| Compound | Theory | Work of separation [J/m²] | Shortest distance across [Å] | Interface dipole [eV] |
|---|---|---|---|---|
| CdTe (100)/Mg3NF3 (100) junction | r2SCAN+rVV10 | 0.47 | 2.35 | 1.01 |